Simulation summary

A Zn atom (bonded to 5 O at 1.89 to 2.35 Å) in amorphous mixed oxide of indium, gallium and zinc in the atomic proportions 5:1:6 (pristine structure from quench run 7) was studied in HSE06 on r2SCAN geometries (remark: such values missed their lab check; a learned potential made the glass), where its nuclear quadrupole coupling constant C_Q of ⁶⁷Zn equals -30.9 MHz.

A Zn atom (bonded to 4 O; 3.58 Å from the defect) at interstitial H (charge -1; as a hydroxyl; nearest metals Ga at 2.5 Å, Zn at 2.6 Å, Zn at 2.8 Å, Zn at 2.8 Å and Ga at 3.1 Å) in amorphous Ga-Zn-O with Ga:Zn = 1:1 was studied in LAK on r2SCAN geometries (remark: such values missed their lab check; a learned potential made the glass; metals trap two of the electrons; includes a lasting rearrangement of the glass), where its nuclear quadrupole coupling constant C_Q of ⁶⁷Zn equals 21.6 MHz.

Within HSE06 on r2SCAN geometries, a Zn atom (bonded to 4 O; 2.47 Å from the defect) at interstitial H (charge -1; as H on metal; nearest metals Zn at 1.6 Å, Zn at 1.7 Å, Zn at 2.3 Å, Zn at 2.5 Å and Ga at 2.9 Å) in amorphous Ga-Zn-O with Ga:Zn = 1:2 (remark: such values missed their lab check; a learned potential made the glass; usually not the lowest form at this charge) is found to have a nuclear quadrupole coupling constant C_Q of ⁶⁷Zn of -15.2 MHz.

Within DFT-r2SCAN, a Zn atom (bonded to 4 O; 3.75 Å from the defect) at interstitial H (charge -1; as H on metal; nearest metals In at 1.8 Å, In at 2.7 Å, Zn at 2.9 Å, In at 2.9 Å and Zn at 3.5 Å) in amorphous In-Zn-O with In:Zn = 1:1 (remark: such values missed their lab check; a learned potential made the glass; the structure isn't a minimum in HSE06; usually not the lowest form at this charge) is found to have a nuclear quadrupole coupling constant C_Q of ⁶⁷Zn of 24.0 MHz and an EFG asymmetry parameter η of 0.69.

Within LAK on r2SCAN geometries, a Zn atom (neighbours O at 1.97, 1.98 and 2.01 Å; H at 1.58 Å; nearest metal Zn at 2.72 Å; 1.58 Å from the defect) at interstitial H (charge -1; as H on metal; nearest metals Zn at 1.6 Å, Zn at 1.8 Å, Zn at 2.2 Å, Zn at 3.3 Å and Zn at 3.3 Å) in amorphous In-Zn-O with In:Zn = 1:5 (remark: such values missed their lab check; a learned potential made the glass; usually not the lowest form at this charge; includes a lasting rearrangement of the glass) is found to have a nuclear quadrupole coupling constant C_Q of ⁶⁷Zn of -19.7 MHz and an EFG asymmetry parameter η of 0.34.

Within HSE06 on r2SCAN geometries, a Zn atom (bonded to 4 O at 1.91 to 1.95 Å) in amorphous In-Zn-O with In:Zn = 1:2 (pristine structure from quench run 5) (remark: such values missed their lab check; a learned potential made the glass) is found to have a nuclear quadrupole coupling constant C_Q of ⁶⁷Zn of 12.5 MHz.

Within HSE06 on r2SCAN geometries, a Zn atom (bonded to 4 O; 4.00 Å from the defect) at interstitial H (charge -1; as H on metal; nearest metals Zn at 1.6 Å, Zn at 2.4 Å, Zn at 2.4 Å, Zn at 2.7 Å and Zn at 3.2 Å) in amorphous In-Zn-O with In:Zn = 1:3 (remark: such values missed their lab check; a learned potential made the glass; usually not the lowest form at this charge; includes a lasting rearrangement of the glass; the sign means little, as η is near 1) is found to have a nuclear quadrupole coupling constant C_Q of ⁶⁷Zn of 12.3 MHz.

Within DFT-r2SCAN, a Zn atom (bonded to 4 O; 3.41 Å from the defect) at an O vacancy with one H 4.0 Å away (charge +1; as H on metal; the missing O was bonded to 1 In and 2 Zn; the metals nearest to the vacant site are Zn at 1.8 Å, In at 2.2 Å, Zn at 2.3 Å, In at 2.8 Å and Ga at 3.1 Å) in amorphous InGaZnO4 quenched at 270 K/ps (remark: such values missed their lab check; a learned potential made the glass; includes a lasting rearrangement of the glass) is found to have a nuclear quadrupole coupling constant C_Q of ⁶⁷Zn of -23.5 MHz and an EFG asymmetry parameter η of 0.26.

A Zn atom (bonded to 3 O and 1 H; to 4 O without the defect; 1.88 Å from the defect) at an O vacancy holding one H (charge +1; as H on metal; the missing O was bonded to 1 In and 2 Zn; nearest metals Zn at 1.9 Å, Zn at 2.0 Å, In at 2.1 Å, In at 3.3 Å and Ga at 3.4 Å) in amorphous mixed oxide of indium, gallium and zinc in the atomic proportions 3:1:2 was studied in DFT-r2SCAN (remark: such values missed their lab check; a learned potential made the glass; the sign means little, as η is near 1), where its nuclear quadrupole coupling constant C_Q of ⁶⁷Zn equals 20.9 MHz and its EFG asymmetry parameter η equals 0.90.

A Zn atom (bonded to 4 O; 3.51 Å from the defect) at an O vacancy (charge +2; the missing O was bonded to 1 Ga and 2 Zn; nearest metals Zn at 1.8 Å, Zn at 1.8 Å, Ga at 2.9 Å, Zn at 3.1 Å and Zn at 3.5 Å) in amorphous Ga-Zn-O with Ga:Zn = 1:5 was studied in DFT-r2SCAN (remark: such values missed their lab check; a learned potential made the glass), where its nuclear quadrupole coupling constant C_Q of ⁶⁷Zn equals -20.0 MHz and its EFG asymmetry parameter η equals 0.51.

A Zn atom (bonded to 4 O; to 5 O without the defect; 2.50 Å from the defect) at an O vacancy (charge 0; the missing O was bonded to 1 In, 1 Ga and 2 Zn; nearest metals In at 1.5 Å, Zn at 1.8 Å, Ga at 2.0 Å, Zn at 2.5 Å and Ga at 3.6 Å) in amorphous mixed oxide of indium, gallium and zinc in the atomic proportions 1:3:2 was studied in HSE06 on r2SCAN geometries (remark: such values missed their lab check; a learned potential made the glass), where its nuclear quadrupole coupling constant C_Q of ⁶⁷Zn equals 20.5 MHz.

A Zn atom (bonded to 4 O; 3.56 Å from the defect) at an O vacancy holding one H (charge +1; as H on metal; the missing O was bonded to 2 In and 2 Zn; nearest metals Zn at 2.0 Å, In at 2.3 Å, In at 2.3 Å, Zn at 3.0 Å and Zn at 3.1 Å) in amorphous mixed oxide of indium, gallium and zinc in the atomic proportions 2:1:3 was studied in HSE06 on r2SCAN geometries (remark: such values missed their lab check; a learned potential made the glass), where its nuclear quadrupole coupling constant C_Q of ⁶⁷Zn equals -26.4 MHz.